DFT results

Calculations on an O atom (bonded to 2 In and 2 Zn; 2.51 Å from the defect) at interstitial H (charge -1; as H on metal; nearest metals Zn at 1.6 Å, In at 2.0 Å, Zn at 2.8 Å, Zn at 3.5 Å and Zn at 3.6 Å) in amorphous In-Ga-Zn oxide (In:Ga:Zn = 2:1:2) with LAK on r²SCAN geometries (remark: such values missed their lab check; a learned potential made the glass; usually not the lowest form at this charge; the sign means little, as η is near 1) yield a C_Q(¹⁷O) of 1.82 MHz.

Calculations on an O atom (bonded to 1 In and 3 Zn; 3.82 Å from the defect) at interstitial H (charge -1; as a hydroxyl; nearest metals Zn at 2.3 Å, Zn at 2.4 Å, Zn at 2.5 Å, Zn at 2.7 Å and Zn at 2.9 Å) in a-In-Zn-O (cation ratio In:Zn = 1:3) with DFT (r2SCAN) (remark: not checked against measurements; a learned potential made the glass; it may ionize in a larger cell; metals trap two of the electrons, and in HSE06 such forms are almost never as stable as charge +1; includes a lasting rearrangement of the glass; without the cell's charged background, about 0.2 eV higher per unit of positive charge; with the core hole its sign may differ) yield an initial-state ΔBE(O 1s) vs. the O mean in the defect-free film of -0.26 eV and an O 1s BE shift (initial state only, same atom, defective minus pristine) of 0.12 eV.

Calculations on the reaction [C2H3O2]* + MoOF4 → F* + [C2H3O2]MoOF3 at a full inhibitor layer of acetic acid (bound by AcOH + NH2* → C2H3O2* + NH3; 4.3 per nm²), less one molecule per cell, on a-Si<sub>3</sub>N<sub>4</sub> surface bearing 4.3 NH<sub>2</sub> groups and 4.3 NH groups per nm² (in-plane cell area 1.16 nm²) with rev-vdW-DF2//r²SCAN+rVV10 (remark: not checked against measurements; its edge-sharing tetrahedra may be unusually reactive; one patch of a glass that a learned potential made; the slab has a lower form) yield a ΔE<sub>r</sub> for forming the adsorbed products from the non-interacting reactants of -0.98 eV and an overall reaction energy, separated reactants to separated products of -0.32 eV.

Calculations on the Σ59 (7-13)[11-2] symmetric tilt grain boundary in CsCl-type IrAl with PBEsol + SOC + Landauer transport (remark: the same calculation in r2SCAN missed its lab check on pure metals' clean boundaries; may not be converged) yield a resistance–area product (RA) of 7.82 fΩ m², an average reflection probability R of 70.9 % and an area-normalized Landauer conductance of 0.09068 ×10¹⁵ S/m².

Calculations on Ca substituting for Rh at the (111) coherent twin boundary in Rh [Fm-3m, cubic] with DFT (r2SCAN) (remark: this method missed its lab check) yield a Δγ per 1% of sites (dilute random solution estimate) of -7.8 mJ/m².

With PBEsol (partly with r²SCAN force constants) + T-matrix and Boltzmann transport, we obtain for substitutional Be on the In site in cubic In<sub>2</sub>O<sub>3</sub> (off-center Be at the In(C2) site, charge state -1, defect density 1e20 cm⁻³, electron-phonon scattering not included) (remark: the same calculation in r2SCAN missed its lab check on dopants that give free carriers) an average mass-only phonon-defect scattering rate at 0.5 THz of 0.014 ns⁻¹, an average mass-only phonon-defect scattering rate at 1 THz of 0.21 ns⁻¹, an average mass-only phonon-defect scattering rate at 1.5 THz of 0.95 ns⁻¹, an average mass-only phonon-defect scattering rate at 2 THz of 2.7 ns⁻¹, an average mass-only phonon-defect scattering rate at 3 THz of 11 ns⁻¹ and an average mass-only phonon-defect scattering rate at 4 THz of 34 ns⁻¹.

With PBEsol + Kubo-Greenwood, we obtain for the amorphous phase of LuSi (simulated melt quench, clamped nuclei) (remark: the same calculation in r2SCAN missed its lab check on glasses; a learned potential made the glass) a residual resistivity of 242 μΩ cm.

Calculations on tetrakis(tert-butoxo)hafnium adsorbed on a full inhibitor layer of acetylacetone (enol) (bound by Hacac → C5H7O2* + ½ H2; 2.5 per nm²), less one molecule per cell, on Ru (0001), bare (in-plane cell area 1.57 nm²) with optB88-vdW//r²SCAN+rVV10 (remark: not checked against measurements) yield a molecular adsorption energy (negative if bound) of -1.53 eV.

Calculations on the reaction Mg-O + H2O → Mg-OH + H-O of one molecule with one Mg-O bond in MgAl<sub>2</sub>O<sub>4</sub> glass (at one 2.08 Å bond picked as typical, with the attacked Mg bonded to 5 O, and the leaving O to 1 Al and 3 Mg at angles of 89°, 109° and 128° to the bond, at the transition state) with r²SCAN+rVV10 (remark: a learned potential made the glass; other bonds change too) yield a net atomic charge on the attacked Mg (Bader) of 1.67 e, a partial charge (Bader) on the leaving O of -1.55 e, a Bader charge on the O atom of the molecule of -1.45 e and a QTAIM charge of the transferred H atom of 0.61 e.

Calculations on the reaction Mo(CO)6 → Mo(CO)5* + CO at a full inhibitor layer of butyltrihydroxysilane (bound by Si(nBu)(OH)3 + OH* → SiC4H11O3* + H2O; 3.6 per nm²), less one molecule per cell, on amorphous Al2O3 with 7.2 OH per nm² (1.11 nm² cell, gas at 10 Pa) with transition-state theory on ωB97M-V//r²SCAN+rVV10 (remark: not checked against measurements; one patch of a glass that a learned potential made; the slab has a lower form; with estimated vibrations) yield a log10 of the site-normalized net reaction rate in s⁻¹ at 150 °C, with competing channels neglected of -19.1, a log10 of the site-normalized net reaction rate in s⁻¹ at 250 °C, with competing channels neglected of -15.4 and a log10 of the site-normalized net reaction rate in s⁻¹ at 350 °C, with competing channels neglected of -12.9.

With r²SCAN+rVV10 on rescaled r²SCAN geometries, we obtain for the V_Si–B complex in ruthenium silicide (RuSi) [Pm-3m, cubic] (B with 4 Ru and 1 Si neighbors, incl. vacancy formation, μ_B from α-rhombohedral B, μ_Si from pure Si) (remark: not checked against measurements) a solution energy without ZPE correction of 1.67 eV.

With r²SCAN+rVV10, we obtain for a Cl atom (bonded to Ta; Cl-Ta 2.33 Å) of intact adsorbed TaCl5 on hydroxylated m-HfO<sub>2</sub>(-111) slab with 2.3 singly coordinated and 2.3 bridge-bonded OH groups per nm² of surface (adsorbate coverage of 0.76 per nm²) (remark: a bond of the surface opens) a height relative to the topmost heavy atom of the surface before adsorption of 3.4 angstrom.

With scalar-relativistic r²SCAN, we obtain for an isolated pair of neutral N and Fe atoms (lowest electronic state found, spin-unrestricted) a total spin squared ⟨S²⟩ at an interatomic distance of 0.125 Å of 3.75, a total spin squared ⟨S²⟩ at an interatomic distance of 0.15 Å of 3.75, a total spin squared ⟨S²⟩ at an interatomic distance of 0.2 Å of 0.78, a total spin squared ⟨S²⟩ at an interatomic distance of 0.25 Å of 0.78, a total spin squared ⟨S²⟩ at an interatomic distance of 0.3 Å of 0.78 and a total spin squared ⟨S²⟩ at an interatomic distance of 0.35 Å of 3.75.

Calculations on zb-Al<sub>0.75</sub>Sc<sub>0.25</sub>N:In with In on 12.5% of cation sites (fully relaxed, single Al<sub>30</sub>Sc<sub>12</sub>In<sub>6</sub>N<sub>48</sub> SQS) with r²SCAN+rVV10 (remark: not checked against measurements) yield an a-axis lattice constant of 4.563 angstrom.

With r²SCAN+rVV10//rev-vdW-DF2, we obtain for Ni(C<sub>2</sub>H<sub>5</sub>)Cl* → Ni(C<sub>2</sub>H<sub>4</sub>)Cl* + H* on Al/Ni-terminated NiAl(110) (remark: the same calculation in rev-vdW-DF2 missed its lab check; the barrier may be too low, as DFT didn't follow the whole path) an activation barrier relative to the adsorbed reactant of 0.50 eV.

With PBEsol on rescaled r²SCAN geometries, we obtain for a free-standing wire, 0.42 nm across and running along [111], of molybdenum silicide (Mo<sub>3</sub>Si) [Pm-3n, cubic] (8 atoms per unit cell, composition Mo<sub>6</sub>Si<sub>2</sub>, T = 300 K, transport along the wire axis) (remark: not checked against measurements; partly reconstructed from the ideal cut) a ballistic conductance at -0.2 eV relative to the Fermi level of 0.118 G₀, a ballistic conductance at -0.1 eV relative to the Fermi level of 0.0028 G₀, a ballistic conductance at +0.1 eV relative to the Fermi level of 0.0048 G₀ and a ballistic conductance at +0.2 eV relative to the Fermi level of 0.189 G₀.

Calculations on the reaction Ru(tmm)(CO)3 → Ru(tmm)(CO)2* + CO* (Ru(tmm)(CO)3 = tricarbonyl(trimethylenemethane)ruthenium) at a full inhibitor layer of acetylacetone (enol) (bound by Hacac → C5H7O2* + ½ H2; 2.7 per nm²) on Cu (111), bare (in-plane cell area 1.48 nm²) with optB88-vdW//r²SCAN+rVV10 (remark: not checked against measurements; the inhibitors move aside, over an unknown barrier) yield a ΔE<sub>r</sub> for forming the adsorbed products from the non-interacting reactants of -0.42 eV.

Calculations on the reaction GeH3Cl(g) → GeH3* + Cl* (dissociative adsorption) at the two atoms of one dimer (bare Si and bare Si) on otherwise H-passivated Si(001)-(2 × 1) surface (A<sub>cell</sub> = 2.36 nm²) with r²SCAN+rVV10 (remark: so low a frequency is only rough) yield a lower limit of the transition-state imaginary vibrational frequency of 152 1/cm.

With HISS + transition-state theory with r²SCAN prefactors, we obtain for interstitial H in amorphous In-Ga-Zn oxide (In:Ga:Zn = 4:2:3) (168-atom sample no. 2) (remark: a learned potential made the glass; the activation energy is too high, to judge by measurements; the highest saddle's energy is only estimated) a common logarithm of the defect's diffusion coefficient in cm² s⁻¹, charge state +1, 100 °C of -21.6, a common logarithm of the defect's diffusion coefficient in cm² s⁻¹, charge state +1, 200 °C of -17.2, a common logarithm of the defect's diffusion coefficient in cm² s⁻¹, charge state +1, 300 °C of -14.3 and a common logarithm of the defect's diffusion coefficient in cm² s⁻¹, charge state +1, 400 °C of -12.3.

Calculations on the reaction Ga* + 3 F* + CH3OH(g) → Ga vacancy + GaF2(OCH3)(g) + HF(g) at a top Ga atom (originally bonded to 5 F) on (01-12) GaF<sub>3</sub> at the fivefold site (2.01 nm² slab cell) with HSE06-D3(BJ)//r²SCAN+rVV10 (remark: r2SCAN+rVV10 missed its lab check on which materials etch) yield an overall reaction energy, normalised to the number of atoms removed of 4.43 eV.

With optB88-vdW//r²SCAN+rVV10, we obtain for the reaction O-H* + MoO2Br2 → O-MoOBr2(OH)* on methylated amorphous SiO2 (a model of SiOCH), with 2.8 Si-CH3 and 1.4 OH per nm² (1.45 nm² cell) (remark: not checked against measurements; one patch of a glass that a learned potential made; the slab may have a lower form) a ΔE<sub>r</sub> for forming the adsorbed products from the non-interacting reactants of -0.55 eV.

Calculations on HF on the mixed aluminum/rhodium-terminated RhAl (110) surface with detailed balance with unit sticking on rev-vdW-DF2 (remark: this method missed its lab check on binding energies) yield a log10(k<sub>des</sub>/s⁻¹) at 200 °C of 11.4, a log10(k<sub>des</sub>/s⁻¹) at 300 °C of 11.7 and a log10(k<sub>des</sub>/s⁻¹) at 400 °C of 11.9.

Calculations on the aqueous-phase oxidation of the germanium–silicon bond in Ge(SiH<sub>3</sub>)(OH)<sub>2</sub>-SiH<sub>3</sub> (a model cluster for SiGe) using H<sub>2</sub>O<sub>2</sub> as the oxidant along with HCl (3 more explicit waters, c(etchant) = 1 mol/L, etchant preassembled, oxidation in multiple steps) with ωB97M-V/SMD//B3LYP-D4 (remark: this method missed its lab check) yield a reactant-complex free energy at 25 °C, referenced to the free reactants of 1.0 kJ mol⁻¹, a Gibbs energy of the first transition state relative to the separated reactants (Si-O forms, Ge-Si breaks and 2 H transfers, 25 °C) of 80.5 kJ/mol, a free-energy change at 25 °C from the separated reactants to the intermediate with the bond broken and the site left vacant of -2.0 kJ mol⁻¹, a Gibbs energy of the second transition state relative to the separated reactants (Ge-O forms, O-O breaks and 2 H transfers, 25 °C) of 64.8 kJ/mol and a Gibbs free energy of the product complex relative to the separated reactants at 25 °C of -446.7 kJ mol⁻¹.

Calculations on the cyclic adsorbate cyclo[C(CHCH<sub>2</sub>)CHCHCHCH] on a Co(0001) slab with r²SCAN+rVV10//rev-vdW-DF2 (remark: the same calculation in rev-vdW-DF2 missed its lab check) yield a ΔE<sub>form</sub> (ref. CH<sub>4</sub>(g) and H<sub>2</sub>(g)) of 6.93 eV.

Calculations on the splitting of Al(OH)F(H<sub>2</sub>O)-OAl(OH)<sub>2</sub>(H<sub>2</sub>O) (Al<sub>2</sub>O<sub>3</sub> model cluster) at the Al–O bond by H<sub>2</sub>O<sub>2</sub> (its O–O bond remaining unbroken) under aqueous conditions (3 extra explicit H2O, [etchant] = 1 M, incoming ligand coordinates to the metal first) with r²SCAN-D4/SMD//B3LYP-D4 (remark: this method missed its lab check; includes the metal's uptake of water; the metal may hold too few waters; forms with a further bridge, which can be much lower, were left out) yield a Gibbs free energy of the product complex relative to the separated reactants at 25 °C of -0.6 kJ mol⁻¹.

With one-shot HSE06 on r²SCAN+rVV10 orbitals and geometries, we obtain for a free-standing (001) slab of monoclinic (P21/c) Hf<sub>0.5</sub>Zr<sub>0.5</sub>O<sub>2</sub> with 6 cation layers (ordered in alternate Hf and Zr planes, surface peroxide formed by adding 1 O per face to a 27 Å² cell) (remark: not checked against measurements; the k-mesh can miss a band edge) an E<sub>EA</sub> from the bulk CB edge on the high-vacuum-level side of the film of 3.10 eV and an E<sub>vac</sub> − E<sub>CBM</sub>(bulk) at the face with the lower vacuum level of 2.77 eV.

Calculations on the reaction MoCl5 → MoCl4* + Cl* at a full inhibitor layer of butyl(dimethylamino)dimethylsilane (bound by SiMe2(nBu)(NMe2) → SiC8H20N* + ½ H2; 2.0 per nm²), less one molecule per cell, on bare W(110) (1.48 nm² cell, gas at 10 Pa) with transition-state theory on rev-vdW-DF2//r²SCAN+rVV10 (remark: not checked against measurements; from a constrained structure, not a true saddle; its electronic state is in doubt; other bonds change too; the product can fall back, so it assumes a further step that takes 1 s; with estimated vibrations) yield a log10 of the site-normalized net reaction rate in s⁻¹ at 250 °C, with competing channels neglected of 1.8, a log10 of the site-normalized net reaction rate in s⁻¹ at 400 °C, with competing channels neglected of 1.6 and a log10 of the site-normalized net reaction rate in s⁻¹ at 550 °C, with competing channels neglected of 1.5.

With DFT (r2SCAN), we obtain for an In atom (neighbours O at 2.10, 2.12, 2.18, 2.26 and 2.50 Å; nearest metal Ga at 2.99 Å; 1.72 Å from the defect) with the most spin in its sphere at an O vacancy (charge +1; the missing O was bonded to 3 In and 1 Ga; nearest metals In at 1.7 Å, Ga at 2.0 Å, In at 2.5 Å, In at 2.5 Å and Zn at 3.3 Å) in reduced-density amorphous InGaZnO<sub>4</sub> (ρ = 5.53 g cm⁻³) (remark: not checked against measurements; a learned potential made the glass; this method's Ga and In couplings were 30 to 70% too small in two measured radicals; the isotropic part lacks core polarization; this form is never the stable one in HSE06) a ¹¹⁵In hyperfine tensor average (A<sub>xx</sub> + A<sub>yy</sub> + A<sub>zz</sub>)/3 of 1788 MHz, a smallest-magnitude principal value of the ¹¹⁵In hyperfine tensor of 1720 MHz, an intermediate-magnitude principal value of the ¹¹⁵In hyperfine tensor of 1723 MHz and a principal hyperfine parameter A<sub>ii</sub> of ¹¹⁵In (largest in magnitude) of 1920 MHz.

Calculations on an isolated pair of neutral Ni and Sb atoms (lowest electronic state found, relative to the separate atoms) with scalar-relativistic ωB97M-V (remark: not checked against measurements) yield an interaction energy at a separation of 2.2 Å of -1.715 eV.

Calculations on CCHCHC(C)O adsorbed on Ir(211) with rev-vdW-DF2 yield a minimum adsorbate–surface C–Ir distance of 2.02 angstrom, a minimum adsorbate–surface O–Ir distance of 2.08 angstrom, a maximum C-C bond length within the adsorbate of 1.47 angstrom, a longest C-H bond length in the adsorbate of 1.10 angstrom and a r(C–O) within the adsorbate of 1.32 angstrom.

Calculations on the reaction Zn* + F* + Si(CH3)3(OCH3)(g) → Zn(OCH3)* + SiF(CH3)3(g) at a top Zn atom (originally bonded to 5 F) on ZnF<sub>2</sub> (110) surface (1.65 nm² slab cell) with r²SCAN+rVV10 (remark: not checked against measurements) yield a ΔE of ligand uptake of -0.52 eV.

With DFT (PBEsol), we obtain for a F substitutional in diamond (C) (q = +2, 1 unpaired spin) (remark: from a small supercell, whose images affect the defect strongly; rough, as a distortion around the defect is nearly unstable; rough, as it relaxed to another structure than r2SCAN's; that move may be an artifact of one k-point) an on-site IFC of F (softest axis) of 3.7 eV/Å², a middle eigenvalue of the on-site force-constant matrix of F of 4.1 eV/Å² and a F self-force constant along the stiffest principal axis of 7.0 eV/Å².